First-principles data

an adatom of Pt on free-standing monolayer phosphorene; r²SCAN+rVV10 (remark: the carrier is lower when delocalised; such values missed their lab check); acceptor ionization energy (0/−) 1.54 eV; charge-state transition level (0/−) under the CBM -0.51 eV; ε(0/-1) vs. vacuum -3.66 eV
wurtzite GaN in P63mc, Mn on the Ga site, M_tot = 3 μ_B at q = +1, M_tot = 4 μ_B at q = 0; r²SCAN (remark: this method missed its lab check); charge-state transition level (+/0) referenced to the VBM 0.81 eV; donor ionization energy (+/0) 1.55 eV
o-HfO2 in Pca21, Ta in an interstitial position; G₀W₀@r²SCAN + r²SCAN relaxation energies (remark: a lower state may be missing; spin-orbit coupling matters here, and is left out; less sure for a partly filled d or f shell; the host's gap may be too narrow; not converged with the cell's size; not checked against measurements); charge-state transition level (+/−) referenced to the VBM 5.21 eV
Si2ON2 in Cmc21, Se on N's site; DD-RSH-CAM (remark: the host's gap may be too wide; this method missed its lab check); charge-state transition level (+/−) referenced to the VBM 5.32 eV; charge-state transition level (+/−) under the CBM 2.79 eV; charge-state transition level (−/3−) referenced to the VBM 7.00 eV; charge-state transition level (−/3−) under the CBM 1.11 eV
orthorhombic HfO4Zr in Cmmm, P on the O site, 4g site, 1 × Hf + 2 × Zr at avg. 2.10 Å; r²SCAN with HSE06 band edges (remark: the host's gap may be too narrow; this method missed its lab check); charge-state transition level (3+/−) referenced to the VBM 3.13 eV; charge-state transition level (3+/−) under the CBM 2.16 eV
monoclinic GaInO4Zn in P2/m, F in an interstitial position adjacent to F in an interstitial position, no cation disorder, lowest-energy defect geometry at each charge; r²SCAN (remark: not checked against measurements); charge-state transition level (0/2−) referenced to the VBM 0.93 eV; pressure coefficient of ε(0/-2) − EV -16 meV/GPa; pressure coefficient of EC − ε(0/-2) 36 meV/GPa
monoclinic O2Zr in P21/c, N on the O site adjacent to Cl on the O site, energetically preferred configuration in each charge state; HSE06 (remark: its two charges lie on unlike sites or axes; not checked against measurements); acceptor ionization energy (0/−) 4.98 eV; pressure coefficient of ε(0/-1) − EV 5 meV/GPa; pressure coefficient of EC − ε(0/-1) -8 meV/GPa
Pt-site Ni in free-standing 1T-PtS2 single layer; dielectric-dependent range-separated hybrid r²SCAN (remark: such values missed their lab check); acceptor ionization energy (0/−) 2.19 eV; charge-state transition level (0/−) under the CBM 0.97 eV; ε(0/-1) vs. vacuum -5.07 eV
an extra In atom in amorphous SiO2 of ordinary density, built by bond switching, mean over cells' lowest sites; r²SCAN (remark: not checked against measurements; the glass is a bond-switching model; inside a band); charge-state transition level (3+/2+) referenced to the VBM -0.25 eV; charge-state transition level (2+/+) referenced to the VBM -0.09 eV
interstitial O in amorphous In-Ga-Zn oxide (In:Ga:Zn = 4:2:3), at a site where it rests at charge 0 as a peroxide ion, with O bonded to In at 2.11 Å, In at 2.29 Å, and O bonded to In at 2.17 Å, In at 2.21 Å; HSE06 (remark: a learned potential made the glass; not checked against measurements, and a related check on crystals missed; one site in one model); charge-state transition level (0/2−) referenced to the VBM 1.65 eV
h-BN, Fe on the B site; DD-RSH-CAM (remark: less sure for a partly filled d or f shell; this method missed its lab check); charge-state transition level (+/0) referenced to the VBM 0.96 eV; donor ionization energy (+/0) 5.77 eV; acceptor ionization energy (0/−) 4.71 eV; charge-state transition level (0/−) under the CBM 2.02 eV; charge-state transition level (−/2−) referenced to the VBM 6.40 eV; charge-state transition level (−/2−) under the CBM 0.33 eV
diamond cubic Si in Fd-3m, substitutional N adjacent to substitutional Al, energetically preferred configuration in each charge state; HSE06; acceptor ionization energy (0/−) 1.09 eV; pressure coefficient of ε(0/-1) − EV 52 meV/GPa; pressure coefficient of EC − ε(0/-1) -69 meV/GPa
interstitial B inside the layer in free-standing monolayer 2H-WS2; r²SCAN+rVV10 (remark: the same atoms are lower as another defect; such values missed their lab check); charge-state transition level (+/0) referenced to the VBM 1.06 eV; donor ionization energy (+/0) 0.91 eV; ε(+1/0) vs. vacuum -4.89 eV; acceptor ionization energy (0/−) 1.53 eV; charge-state transition level (0/−) under the CBM 0.44 eV; ε(0/-1) vs. vacuum -4.42 eV
free-standing 1T-HfS2 ML with OH in place of one S atom; rev-vdW-DF2 (remark: depends on the cell's size; such values missed their lab check); acceptor ionization energy (0/−) 1.54 eV; charge-state transition level (0/−) under the CBM -0.32 eV; ε(0/-1) vs. vacuum -4.98 eV
an adatom of Cr on free-standing monolayer 2H-WSe2; r²SCAN+rVV10 + SOC (remark: such values missed their lab check); charge-state transition level (+/0) referenced to the VBM 0.53 eV; donor ionization energy (+/0) 0.88 eV; ε(+1/0) vs. vacuum -4.56 eV
3C-CSi, I on the C site; DD-RSH-CAM; charge-state transition level (3+/2+) referenced to the VBM 1.45 eV; charge-state transition level (3+/2+) under the CBM 0.99 eV; charge-state transition level (2+/+) referenced to the VBM 1.82 eV; charge-state transition level (2+/+) under the CBM 0.62 eV